DFT results

## Si–Ge hydrolysis (cluster: SiH2F-GeH3, model for: SiGe, reagent and solvent: water), model with 3 extra explicit waters, reacting associatively in pure water
ωB97M-V/C-PCM//B3LYP-D4 results
remark: this method missed its lab check; ωB97M-V's barriers for Ge and SiGe are far above those from measured etch rates
ΔG‡ at 25 °C (maximum rise in G from the reactants or any prior minimum): 79.3 kJ mol⁻¹
log10 of the reaction rate per bond in 1/s from the Eyring equation for pure water at 25 °C: -1.1

## second transition state in the aqueous cleavage of the Hf-O bond of Hf(OH)3-OHf(OH)3 (a cluster model of HfO2) by oxalic acid, 3 further explicit waters, etchant at 1 mol/L, a path on which the metal first binds the new group; at this point: Hf-O forms
B3LYP-D4/C-PCM results
Hf–O distance to the leaving group: 2.169 Å
modulus of the imaginary frequency ωi: 91 cm⁻¹
r(Hf–O, forming): 2.994 Å
forming bond–leaving group bond angle: 59 deg

## 4H-SiC(0001) with each outermost Si atom capped by a single OH, reaction O-H* + HfCl4 → O-HfCl3* + HCl, 0.98 nm² periodic slab model
ωB97M-V//r2SCAN+rVV10 results
remark: r2SCAN+rVV10 missed its lab check on barriers; an unconfirmed saddle; on the hexagonally stacked one of this polytype's two terraces
surface reaction barrier starting from the adsorbed state: 0.42 eV
saddle-point energy relative to the isolated reactants: -0.85 eV

## monoclinic β-Ga2O3 (C2/m) with 8.33% of the Ga atoms replaced by Mo (3.2×10²¹ cm⁻³), periodically repeated neutral dopants, site with 6 O neighbors, r2SCAN lattice constants of the pristine host, no SOC
LAK on r2SCAN geometries results
remark: not checked against measurements
computed mean energy of the lowest majority-spin impurity band in the gap (above the valence band edge): 2.26 eV
computed bottom of the lowest majority-spin impurity band in the gap (above the valence band edge): 2.12 eV
computed top of the lowest majority-spin impurity band in the gap (above the valence band edge): 2.37 eV
lowest in-gap impurity-band filling (majority spin): 100 %
share on Mo of the lowest majority-spin impurity band in the gap: 82 %
share on Mo's neighbors of the lowest majority-spin impurity band in the gap: 10 %